Simulation summary

PBEsol on HSE06 geometries predicts that the In_Si–In_Si pair in diamond cubic silicon (charge -1, spin 1/2, about D3d symmetry, nucleus: Si with 3 Si at 2.33 to 2.34 Å and 1 In at 2.51 Å, 2.51 Å from the atom with the most spin, mean of 6 alike) has an integrated spin magnetization in the atom's Voronoi volume of 0.030 electrons.